With r2SCAN+rVV10, we obtain for a Pca2_1 HfO2 (011) slab in vacuum (8 cation layers) (c-axis polarization, 1×2 surface periodicity, positive face gaining and negative face losing 1 O²⁻ per 74 Å²) (remark: not checked against measurements; the bare film is only metastable) a (E − E_bare)/N for N charge pairs placed on the film's surfaces of -1.595 eV and a ΔIP vs. bare film (bulk VBM reference, mean of both surfaces) of 0.19 eV.